{"formula": "LaYO3", "sg": "R-3", "xc": "r2SCAN", "K0 [GPa]": 126}
{"formula": "Ca6Zn5Sn", "sg": "Immm", "xc": "PET-OMat-S (machine-learned potential)", "K0 [GPa]": 32}
{"formula": "RhAg8", "sg": "I4/mmm", "xc": "PBEsol", "K0 [GPa]": 132}
{"formula": "Y2NiZn", "sg": "Fm-3m", "xc": "PBEsol", "K0 [GPa]": 80}